intermetallic La3PtAu2 (Immm) was studied in DFT-r2SCAN, where its computed band gap including spin-orbit coupling equals 0.00 eV.
Within DFT-r2SCAN, Mg2UNb3N6 (C2/m) is found to have a computed band gap including spin-orbit coupling of 0.00 eV.
Within r2SCAN+rVV10, silver manganese telluride (AgMnTe2) (P1) is found to have a computed band gap including spin-orbit coupling of 0.00 eV.
Within DFT-r2SCAN, intermetallic Ba3Au2In3 (Cmcm) is found to have a computed band gap including spin-orbit coupling of 0.00 eV.
Within DFT-HSE06, lanthanum nickel indium antimonide (La2Ni4InSb3) (P-4m2) is found to have a computed band gap including spin-orbit coupling of 0.00 eV.
intermetallic HfPdAu (I4mm) was studied in DFT-r2SCAN, where its computed band gap including spin-orbit coupling equals 0.00 eV.
As measured, SrPt2As2 (CaBe2Ge2 type, P4/nmm) has a band gap of 0 eV (a metal, no gap). SrPt2As2 (P21/c) was studied in DFT-r2SCAN, where its computed band gap including spin-orbit coupling equals 0.00 eV.
intermetallic AgAu5Ga (P4/mmm) was studied in DFT-r2SCAN, where its computed band gap including spin-orbit coupling equals 0.00 eV.
SrLa2Bi9 (P4/mmm) was studied in r2SCAN+rVV10, where its computed band gap including spin-orbit coupling equals 0.00 eV.
Within DFT-r2SCAN, intermetallic La2Au4Al3 (Cmce) is found to have a computed band gap including spin-orbit coupling of 0.00 eV.
Within DFT-r2SCAN, intermetallic La2Au6Zn (P-3m1) is found to have a computed band gap including spin-orbit coupling of 0.00 eV.
Ba2CmTaO6 (R-3) was studied in DFT-r2SCAN, where its computed band gap including spin-orbit coupling equals 2.55 eV.
Within DFT-r2SCAN, intermetallic Y3Zn4Sn2 (C2/m) is found to have a computed band gap including spin-orbit coupling of 0.00 eV.
hafnium zirconium copper germanide (HfZrCuGe4) (Cmcm) was studied in DFT-r2SCAN, where its computed band gap including spin-orbit coupling equals 0.00 eV.
intermetallic Nb2VIr (P4_2/mmc) was studied in DFT-r2SCAN, where its computed band gap including spin-orbit coupling equals 0.00 eV.
CsTaNiS3 (P21/m) was studied in DFT-HSE06, where its computed band gap including spin-orbit coupling equals 0.00 eV.